Calculated properties

crystal	symmetry	case	functional	remark	result
MoV2O8	Cmm2	under uniaxial strain of -2.25% in the [010] direction, other dimensions fixed	r2SCAN	-	calculated energy gap 1.29 eV
Al3Ru2	I4/mmm	-	HSEsol	without LO-TO splitting	highest Γ-point phonon frequency 426 cm⁻¹
ordered SnPbS1.5Se0.5	Cm	-	r2SCAN	doubtful	me* 0.40 m_0
InSb3STe3Se2	Cm	-	r2SCAN+D3(BJ)	-	formation energy -0.30 eV/atom
InSnO2	R-3m	-	rSCAN	-	electronic density of states near the Fermi level (within about 0.2 eV) 0.113 states/eV per atom
Zn3BeS4	P-43m	-	PBEsol	-	V/N 17.8 Å3/atom
Cd2Sc3InO8	R-3m	-	r2SCAN	doubtful	harmonic average of the effective mass of holes over crystal directions 1.669 m_0
ordered ZrW0.5Mo1.5	R-3m	-	PBEsol	-	stiffness matrix element C33 318.0 GPa; stiffness matrix element C44 67.39 GPa; orientationally averaged unscreened plasma frequency 5.061 eV; in-plane Drude plasma frequency 5.126 eV; ħω_p,c 4.928 eV; direction-averaged ρλ 11.74 10⁻¹⁶ Ω m²